First-principles data

Crystal & Space group & Case & Functional & Remark & Result \\
\hline
Ca2Ru2Al2B & C2/m & - & r2SCAN & - & density 4.27 g/cm³; energy above competing phases 114 meV/atom; cohesive energy 4.69 eV/atom; states at Fermi level 0.39 per eV per atom \\
Na2Ba4O10 & C2/m & - & r2SCAN & - & density 4.97 g/cm³; energy above competing phases 12 meV/atom; cohesive energy 4.27 eV/atom \\
Zr22Y15N40 & R-3m & - & r2SCAN & - & formation energy -1.9 eV per atom \\
Ac3LiGeTe3 & I4132 & - & r²SCAN+rVV10 & - & bulk modulus 42 GPa \\
AlOs4TaTiSc & P4/mmm & - & r2SCAN & - & mean energy of a set of vacancies 2.60 eV \\
TiAs2O5 & P-421m & - & HSE06 & - & magnetic moment 0.0 μB per atom \\
Ga33O47 & Pm & - & r2SCAN & - & density 5.83 g/cm³; energy above competing phases 29 meV/atom; cohesive energy 4.86 eV/atom; states at Fermi level 0.01 per eV per atom \\
W2PO8F(1 0 0) surface & C2 & - & r²SCAN+rVV10 & - & semilocal ionisation energy 8.59 eV; semilocal electron affinity 6.72 eV \\
Ga3Ba2TlTe2Se6(0 1 0) surface & P2/m & - & r2SCAN & - & surface energy 0.4 J/m² \\
W3Se4 & R-3 & - & r²SCAN+rVV10 & - & formation energy -0.4 eV per atom \\
KTaN2 & R3 & - & r2SCAN & - & formation energy -1.0 eV per atom \\
Mg2MnTiN4 & P2/m & (111) surface, slab: large & RPBE & relaxed again into space group C2/m & adsorption energy of H by RPBE -0.74 eV; adsorption energy of Cl by RPBE -0.24 eV; adsorption energy of H less that of Cl by RPBE -0.50 eV \\